First-principles data

At the DFT (PBEsol) level, VLi3O4 [I-42m] shows an elastic constant C33 of 95.65 GPa, an elastic constant C44 of 48.34 GPa, a Poisson's ratio (Hill average) of 0.278, a longitudinal speed of sound in a polycrystal of 6.592 km/s, a transverse speed of sound in a polycrystal of 3.656 km/s and an elastic Debye temperature of 553.4 K.
According to PET-OMat-S (machine-learned potential), InCoV2 [Immm] (remark: without LO-TO splitting) has a top optical phonon of 275 cm⁻¹.